Relaxed structures from a DFT study of atomic I adsorbed on Co/Si-terminated CoSi(100) precovered with 1.9 (Cp) per nm²

They can include metastable forms and reference structures, such as a clean host or a free molecule. Learned potentials proposed many of the starting structures, and made any amorphous part.

A slab (C15Co64H15ISi64), relaxed in rev-vdW-DF2 with the first 64 atoms held:
159
Lattice="12.4992 0 0 0 12.4992 0 0 0 22.5" pbc="T T F"
Co 0 2.219 6
Co 6.25 2.219 6
Co 3.125 5.344 6
Co 9.374 5.344 6
Co 0 8.469 6
Co 6.25 8.469 6
Co 3.125 11.594 6
Co 9.374 11.594 6
Si 0.983 0 6.055
Si 7.232 0 6.055
Si 4.107 3.125 6.055
Si 10.357 3.125 6.055
Si 0.983 6.25 6.055
Si 7.232 6.25 6.055
Si 4.107 9.374 6.055
Si 10.357 9.374 6.055
Si 4.687 0.58 6.874
Si 10.937 0.58 6.874
Co 2.468 1.562 6.929
Co 8.718 1.562 6.929
Si 1.562 3.704 6.874
Si 7.812 3.704 6.874
Co 5.593 4.687 6.929
Co 11.842 4.687 6.929
Si 4.687 6.829 6.874
Si 10.937 6.829 6.874
Co 2.468 7.812 6.929
Co 8.718 7.812 6.929
Si 1.562 9.954 6.874
Si 7.812 9.954 6.874
Co 5.593 10.937 6.929
Co 11.842 10.937 6.929
Co 4.687 2.468 8.21
Co 10.937 2.468 8.21
Co 1.562 5.593 8.21
Co 7.812 5.593 8.21
Co 4.687 8.718 8.21
Co 10.937 8.718 8.21
Co 1.562 11.842 8.21
Co 7.812 11.842 8.21
Si 0.58 1.562 8.264
Si 6.829 1.562 8.264
Si 3.704 4.687 8.264
Si 9.954 4.687 8.264
Si 0.58 7.812 8.264
Si 6.829 7.812 8.264
Si 3.704 10.937 8.264
Si 9.954 10.937 8.264
Co 5.344 0 9.139
Co 11.594 0 9.139
Si 3.125 0.983 9.084
Si 9.374 0.983 9.084
Co 2.219 3.125 9.139
Co 8.469 3.125 9.139
Si 0 4.107 9.084
Si 6.25 4.107 9.084
Co 5.344 6.25 9.139
Co 11.594 6.25 9.139
Si 3.125 7.232 9.084
Si 9.374 7.232 9.084
Co 2.219 9.374 9.139
Co 8.469 9.374 9.139
Si 0 10.357 9.084
Si 6.25 10.357 9.084
Co 0.015 2.22 10.419
Co 6.262 2.222 10.428
Co 3.141 5.351 10.419
Co 9.394 5.354 10.417
Co 0.023 8.475 10.42
Co 6.27 8.468 10.421
Co 3.138 11.6 10.422
Co 9.384 11.584 10.418
Si 4.11 3.131 10.49
Si 10.359 3.125 10.49
Si 0.989 6.243 10.49
Si 7.238 6.251 10.484
Si 4.111 9.375 10.483
Si 10.36 9.381 10.489
Si 0.983 12.49 10.494
Si 7.229 12.484 10.491
Si 4.694 0.577 11.291
Si 10.931 0.572 11.28
Co 8.729 1.53 11.297
Co 2.474 1.555 11.339
Si 1.578 3.678 11.341
Si 7.83 3.689 11.296
Co 5.61 4.663 11.324
Co 11.855 4.651 11.316
Si 4.714 6.803 11.32
Si 10.955 6.826 11.284
Co 2.481 7.804 11.339
Co 8.733 7.806 11.339
Si 7.823 9.923 11.343
Co 5.594 10.9 11.32
Co 11.848 10.905 11.323
Si 1.581 9.928 11.351
Co 4.737 2.505 12.61
Co 10.984 2.494 12.598
Co 1.587 5.573 12.586
Co 7.863 5.598 12.581
Co 4.734 8.729 12.583
Co 11.001 8.748 12.595
Co 1.573 11.82 12.592
Co 7.822 11.815 12.584
Si 0.601 1.549 12.819
Si 3.704 4.639 12.832
Si 9.987 4.673 12.849
Si 0.617 7.812 12.83
Si 6.829 7.781 12.81
Si 6.867 1.534 12.858
Si 3.707 10.889 12.863
Si 9.951 10.893 12.859
Co 11.603 6.221 13.35
Co 11.558 12.481 13.35
Si 9.452 0.918 13.437
Co 8.475 3.062 13.398
Si 3.242 7.125 13.45
Si 9.509 7.149 13.446
Co 5.325 12.467 13.354
Si 3.225 0.889 13.45
Si 6.378 4.039 13.486
Co 5.359 6.124 13.476
Co 2.259 2.986 13.557
Si 0.046 4.067 13.569
Co 2.288 9.21 13.566
Co 8.507 9.211 13.553
Si 0.036 10.346 13.59
Si 6.282 10.322 13.578
C 1.31 9.045 15.436
C 7.539 9.093 15.45
C 1.299 2.847 15.464
H 1.193 1.776 15.632
C 0.134 3.783 15.566
H 1.122 7.985 15.61
H 7.34 8.034 15.626
C 0.221 10.07 15.575
C 6.454 10.121 15.57
C 2.472 3.605 15.705
C 2.547 9.701 15.675
C 8.774 9.751 15.676
H 3.464 3.197 15.899
H 11.663 3.423 15.924
H 3.477 9.182 15.905
H 9.709 9.237 15.894
I 5.836 5.524 15.972
H 5.495 9.83 16.012
H 11.762 9.77 16.013
C 7.14 11.332 16.044
C 2.073 4.947 16.074
C 0.705 5.037 16.059
C 2.258 11.065 16.085
C 8.492 11.123 16.055
C 0.906 11.267 16.084
H 6.638 12.28 16.244
H 2.773 5.743 16.325
H 0.112 5.929 16.271
H 3.015 11.806 16.342
H 9.25 11.869 16.292
H 0.393 12.202 16.314

A slab (C15Co64H15ISi64), relaxed in rev-vdW-DF2 with the first 64 atoms held:
159
Lattice="12.4992 0 0 0 12.4992 0 0 0 22.5" pbc="T T F"
Co 0 2.219 6
Co 6.25 2.219 6
Co 3.125 5.344 6
Co 9.374 5.344 6
Co 0 8.469 6
Co 6.25 8.469 6
Co 3.125 11.594 6
Co 9.374 11.594 6
Si 0.983 0 6.055
Si 7.232 0 6.055
Si 4.107 3.125 6.055
Si 10.357 3.125 6.055
Si 0.983 6.25 6.055
Si 7.232 6.25 6.055
Si 4.107 9.374 6.055
Si 10.357 9.374 6.055
Si 4.687 0.58 6.874
Si 10.937 0.58 6.874
Co 2.468 1.562 6.929
Co 8.718 1.562 6.929
Si 1.562 3.704 6.874
Si 7.812 3.704 6.874
Co 5.593 4.687 6.929
Co 11.842 4.687 6.929
Si 4.687 6.829 6.874
Si 10.937 6.829 6.874
Co 2.468 7.812 6.929
Co 8.718 7.812 6.929
Si 1.562 9.954 6.874
Si 7.812 9.954 6.874
Co 5.593 10.937 6.929
Co 11.842 10.937 6.929
Co 4.687 2.468 8.21
Co 10.937 2.468 8.21
Co 1.562 5.593 8.21
Co 7.812 5.593 8.21
Co 4.687 8.718 8.21
Co 10.937 8.718 8.21
Co 1.562 11.842 8.21
Co 7.812 11.842 8.21
Si 0.58 1.562 8.264
Si 6.829 1.562 8.264
Si 3.704 4.687 8.264
Si 9.954 4.687 8.264
Si 0.58 7.812 8.264
Si 6.829 7.812 8.264
Si 3.704 10.937 8.264
Si 9.954 10.937 8.264
Co 5.344 0 9.139
Co 11.594 0 9.139
Si 3.125 0.983 9.084
Si 9.374 0.983 9.084
Co 2.219 3.125 9.139
Co 8.469 3.125 9.139
Si 0 4.107 9.084
Si 6.25 4.107 9.084
Co 5.344 6.25 9.139
Co 11.594 6.25 9.139
Si 3.125 7.232 9.084
Si 9.374 7.232 9.084
Co 2.219 9.374 9.139
Co 8.469 9.374 9.139
Si 0 10.357 9.084
Si 6.25 10.357 9.084
Co 0.012 2.222 10.421
Co 6.262 2.222 10.417
Co 3.139 5.34 10.418
Co 9.392 5.346 10.417
Co 0.013 8.477 10.421
Co 6.262 8.477 10.422
Co 3.145 11.597 10.418
Co 9.396 11.597 10.42
Si 0.984 0 10.492
Si 7.235 0.006 10.489
Si 4.109 3.114 10.49
Si 10.357 3.115 10.494
Si 0.982 6.254 10.488
Si 7.234 6.251 10.487
Si 4.113 9.376 10.484
Si 10.359 9.366 10.494
Si 10.954 0.549 11.35
Si 4.703 0.554 11.347
Co 2.474 1.521 11.322
Co 8.724 1.527 11.318
Si 1.569 3.699 11.282
Si 7.813 3.699 11.283
Co 5.605 4.681 11.323
Co 11.853 4.679 11.336
Si 4.697 6.813 11.325
Si 10.952 6.801 11.346
Co 2.475 7.78 11.292
Co 8.725 7.772 11.318
Si 1.578 9.934 11.295
Si 7.824 9.948 11.284
Co 5.606 10.937 11.336
Co 11.857 10.924 11.344
Co 4.701 2.447 12.585
Co 10.949 2.442 12.587
Co 1.63 5.632 12.606
Co 7.868 5.621 12.598
Co 4.718 8.725 12.586
Co 10.953 8.691 12.587
Co 1.628 11.84 12.596
Co 7.876 11.871 12.594
Si 3.738 4.651 12.818
Si 9.979 4.676 12.825
Si 6.842 7.77 12.841
Si 3.738 10.92 12.839
Si 9.985 10.926 12.833
Si 0.585 1.512 12.856
Si 6.834 1.528 12.859
Si 0.587 7.771 12.874
Co 2.199 3.095 13.343
Co 8.446 3.102 13.345
Co 8.46 9.341 13.349
Si 0.106 4.01 13.442
Co 2.229 9.301 13.394
Si 6.369 10.269 13.447
Si 6.345 4.035 13.457
Co 5.347 6.132 13.501
Co 11.645 6.101 13.55
Si 3.208 7.202 13.48
Si 0.116 10.241 13.456
Si 3.168 0.959 13.58
Si 9.411 0.969 13.586
Si 9.42 7.199 13.585
Co 11.659 12.337 13.561
Co 5.401 12.35 13.557
C 10.708 5.944 15.45
C 10.691 12.187 15.441
C 4.427 12.213 15.451
C 3.344 0.747 15.571
C 9.592 0.702 15.574
H 10.572 4.877 15.625
C 9.571 6.915 15.579
H 10.515 11.127 15.622
H 4.235 11.157 15.637
C 5.665 0.371 15.672
C 11.92 0.36 15.672
C 11.911 6.663 15.68
H 0.384 6.212 15.879
I 4.61 6.47 15.945
H 0.36 12.356 15.896
H 6.597 12.355 15.899
H 8.634 0.396 16.008
H 2.385 0.463 16.018
C 5.385 1.746 16.046
C 4.034 1.959 16.038
H 8.605 6.579 15.974
C 11.617 1.723 16.075
C 10.263 1.91 16.074
C 11.555 8.012 16.079
C 10.192 8.145 16.08
H 3.54 2.914 16.227
H 6.144 2.494 16.277
H 12.367 2.474 16.325
H 9.739 2.84 16.3
H 12.277 8.789 16.331
H 9.631 9.052 16.31
